First-principles data

Compound & Case & Method & Average length of the stretching bonds [Å] \\
\hline
α-cristobalite SiO2(101) with 4.9 single silanols per nm² & band of the symmetric Ru-C stretch of CH bonded to two C and Ru (mixed with the skeletal bend at Ru bonded to seven C and O; one mode per cell) at the reacting site before the step O-Ru(C5H5)(CO)2* + H2O → O-Ru(OH)(CO)2* + CpH (earlier: RuCpEt(CO)2 binds at O-H and loses Et as C2H6), 1.6 nm² cell & DFT (PBEsol) & 2.272 \\